Tl2WBr6 in I4/m; PET-OMAD-S (machine-learned potential); softest optical mode frequency at q = 0 (negative if unstable): 20.64 cm^-1
RhNiCuGa in F-43m; PBEsol; softest optical mode frequency at q = 0 (negative if unstable): 184.6 cm^-1
TaNbWMo3 in P2_1/m; PBEsol; softest optical mode frequency at q = 0 (negative if unstable): 93.99 cm^-1
MgWRh2 in P4/mmm; LDA; softest optical mode frequency at q = 0 (negative if unstable): 140.1 cm^-1
PbCdSnS3 in P3m1; PET-OMat-S (machine-learned potential); softest optical mode frequency at q = 0 (negative if unstable): 43.94 cm^-1
SrLa4Ag5 in P4/mmm; PBEsol; softest optical mode frequency at q = 0 (negative if unstable): 27.80 cm^-1
Sc6PtCu5 in Cmmm; PET-OMat-S (machine-learned potential); softest optical mode frequency at q = 0 (negative if unstable): 45.57 cm^-1
BaMg2Ag4Zn in R-3m; PBEsol; softest optical mode frequency at q = 0 (negative if unstable): 38.34 cm^-1
TiNbPdZn in P4mm; PBEsol; softest optical mode frequency at q = 0 (negative if unstable): 98.94 cm^-1
HfTaGaC in P-3m1; PBEsol; softest optical mode frequency at q = 0 (negative if unstable): 58.29 cm^-1
Pt4Cu3 in I4/mmm; SevenNet-l3i5 (machine-learned potential); softest optical mode frequency at q = 0 (negative if unstable): 54.54 cm^-1
Mn6Ga5Al in Cmmm; PET-OMat-S (machine-learned potential); softest optical mode frequency at q = 0 (negative if unstable): 117.5 cm^-1
Ta5Nb4Pd in P4/mmm; PBEsol; softest optical mode frequency at q = 0 (negative if unstable): 39.49 cm^-1
Ru7Co in P-6m2; r2SCAN; softest optical mode frequency at q = 0 (negative if unstable): 64.41 cm^-1
La2Sc2BiSb in I4mm; AM05; softest optical mode frequency at q = 0 (negative if unstable): 65.30 cm^-1
La3RhSe2 in I4/mmm; PET-MAD-S 1.6 (machine-learned potential); softest optical mode frequency at q = 0 (negative if unstable): 57.80 cm^-1
NiAg2Zn5 in I4/mmm; PBEsol; softest optical mode frequency at q = 0 (negative if unstable): 72.13 cm^-1
LaYO4 in Cm; MACE-MPA-0 (machine-learned potential); softest optical mode frequency at q = 0 (negative if unstable): 104.5 cm^-1
Mg2Sc2Zr in I4/mmm; PET-OMAD-S (machine-learned potential); softest optical mode frequency at q = 0 (negative if unstable): 107.9 cm^-1
Rh3Cu7 in C2/m; PBEsol; softest optical mode frequency at q = 0 (negative if unstable): 81.64 cm^-1
Y4AlCl5 in C2/m; PBEsol; softest optical mode frequency at q = 0 (negative if unstable): 50.69 cm^-1
Co2NiGa3 in P4/mmm; PBEsol; softest optical mode frequency at q = 0 (negative if unstable): 113.4 cm^-1
Fe2PtNi in I4/mmm; PET-OMat-S (machine-learned potential); softest optical mode frequency at q = 0 (negative if unstable): 136.2 cm^-1
V3C in Pmmn; PBEsol; softest optical mode frequency at q = 0 (negative if unstable): 131.1 cm^-1